Simulation summary

formula, symmetry, method, result
Ag3PbCl8, Cm, r2SCAN+rVV10, states at Fermi level with spin-orbit coupling 0.38 per eV per atom
Br8 Cs1 Mn2 Pu1, No. 148, r2SCAN+U+rVV10, volume 33.7 Å³/atom
SrGeN, P4/nmm, DFT (r2SCAN), field gradient Vzz (Sr) 2.56 ×10²¹ V/m²; field gradient's asymmetry (Sr) 0.00; quadrupole coupling size (Sr) 18.9 MHz; highest NQR line (Sr) 3.14 MHz; field gradient Vzz (Ge) -19.4 ×10²¹ V/m²; field gradient's asymmetry (Ge) 0.00
Ca2 Ga4 Pd1 Pt3, No. 115, DFT (r2SCAN), permittivity at 633 nm (ε1) -13; permittivity at 633 nm (ε2) 14
Sc6ReO12, R-3, DFT (r2SCAN), bulk over shear modulus 2.49; longitudinal sound speed 7.40 km/s; transverse sound speed 3.79 km/s; mean sound speed 4.24 km/s; Debye temperature 563 K; minimum lattice thermal conductivity 1.7 W/(m K)
Br6 Ni1 Rb2, No. 225, r2SCAN+U+rVV10, formation energy -1.05 eV/atom
LiGdP₄O₁₂ (lithium gadolinium tetraphosphate), No. 15, DFT (r2SCAN), net magnetic moment 0.39 μB/atom
PdPt2Ag4, R-3m, DFT (r2SCAN), unscreened plasma energy of free electrons 6.77 eV; least unscreened plasma energy over polarisations 5.04 eV; plasmonic quality −ε1/ε2 at 633 nm 0.52; sunlight absorbed by an opaque piece 30 %; daylight through a 10 nm film 30 %; width of hyperbolic range 0.00 eV
Ca3PdZn8, R-3m, DFT (r2SCAN), width of hyperbolic range 0.00 eV; mean interband ε2 from 800 to 2500 nm 48
Sc6Ga2CO, Fm-3m, DFT (r2SCAN), elastic constant (C11) 235 GPa; elastic constant (C12) 46.1 GPa; elastic constant (C44) 81.5 GPa
Cl6 Cu1 Rh1 Tl1, No. 5, r2SCAN+rVV10, net magnetic moment 0.11 μB/atom
La1 Rh1 Y2, No. 62, DFT (r2SCAN), log moment slope with log volume 1.53; hydrostatic bulk modulus 50.7 GPa
Ca2 Pt4 Zn3, No. 64, DFT (r2SCAN), elastic constant (C11) 188 GPa; elastic constant (C12) 76.2 GPa; elastic constant (C13) 103 GPa; elastic constant (C22) 158 GPa; elastic constant (C23) 107 GPa; elastic constant (C33) 184 GPa
Ag₃VO₄ (silver orthovanadate), No. 218, hybrid DFT (HSE06), calculated band gap 2.09 eV
Ga1 Ti1 V1, No. 129, DFT (r2SCAN), "electrons per atom (filled shells, Ti 3d) 2.9; band centre from the Fermi level (filled shells, Ti 3d) -1.50 eV; electrons per atom (filled shells, V 3d) 4.0; band centre from the Fermi level (filled shells, V 3d) -1.48 eV; electrons per atom (filled shells, Ga 4s) 1.2; band centre from the Fermi level (filled shells, Ga 4s) -7.00 eV"
LiRuIn2, Fm-3m, DFT (r2SCAN), "electrons per atom (filled shells, Ru 4d) 7.7; band centre from the Fermi level (filled shells, Ru 4d) -1.71 eV; electrons per atom (filled shells, In 5s) 1.1; band centre from the Fermi level (filled shells, In 5s) -6.27 eV; electrons per atom (filled shells, In 5p) 2.1; band centre from the Fermi level (filled shells, In 5p) -3.38 eV"
In1 Rh2 Sr2 Zn1, No. 72, DFT (r2SCAN), volume 23.8 Å³/atom
La2NiPdC, P4/mmm, DFT (r2SCAN), mean interband ε2 from 800 to 2500 nm 20
Al4 Au3 Sb1 Sr2, No. 115, DFT (r2SCAN), permittivity at 633 nm (ε1) -2.3; permittivity at 633 nm (ε2) 12
Er-211 (Er211), -, DFT (r2SCAN), shear modulus 76.2 GPa; Young's modulus 194 GPa; Poisson ratio 0.27; density 8.53 g/cm³; hydrostatic bulk modulus 139 GPa; universal anisotropy index 0.38
Mg1 Sb1 Sc1, No. 129, DFT (r2SCAN), colour CIELAB (L*) 73; colour CIELAB (a*) -5; colour CIELAB (b*) 4; colour CIELAB (C*) 7
Ga4 In1 Rh1 Y1, No. 123, DFT (r2SCAN), "electrons per atom (filled shells, In 5p) 2.0; band centre from the Fermi level (filled shells, In 5p) -3.52 eV; electrons per atom (filled shells, Ga 4s) 1.1; band centre from the Fermi level (filled shells, Ga 4s) -6.66 eV; electrons per atom (filled shells, Ga 4p) 1.9; band centre from the Fermi level (filled shells, Ga 4p) -3.62 eV"
Ba6 Cl3 S2 Sb1, No. 12, r2SCAN+rVV10, width of hyperbolic range 0.00 eV; mean interband ε2 from 800 to 2500 nm 0.87
Na5 P3 Si1, No. 14, hybrid DFT (HSE06), calculated band gap 2.03 eV